First-principles data

HSE06+D3(BJ) predicts that Pb substituting for Bi in demicheleite-(Cl) (BiSCl) (space group Pnma) (1 in 8) has a computed widest gap near the Fermi level of 2.334 eV and a computed gap between filled and empty levels of 0.000 eV. As measured, undoped BiSCl (SbSI type, Pnma) has a band gap of 1.89 eV.
r2SCAN predicts that ZrCr2Al4(101) (space group No. 139) (film 11.8 angstroms in thickness) has a computed band gap of 0.00 eV.
rVV10 predicts that a 2D form of Hf3Ti2S10 (space group No. 12) (2 monolayers) has an electron affinity of 5.79 eV.
PBEsol predicts that Be2HgZnSe4(010) (space group No. 8) (film 7.7 angstroms in thickness) has an ionization potential of 5.79 eV.
r2SCAN+D3(BJ) predicts that the (111) surface of V (space group Im-3m) (3.4 Å film) has a density of states within about 0.2 eV of the Fermi level of 0.887 states/eV per atom.
HSE06 gives Se substituting for S (site 1 of 3) in a sheet of In2Ga2S3Te3 (1 in 6) a computed widest gap near the Fermi level of 0.839 eV and a computed gap between filled and empty levels of 0.839 eV.
PBEsol gives the (100) surface of BeCdSn2As4 (space group I-4) (14.5 Å film) an electron affinity of 4.03 eV.
HSE06 predicts that HfPdCuIn(110) (space group No. 216) (film 11.3 angstroms in thickness) has a computed band gap of 0.00 eV.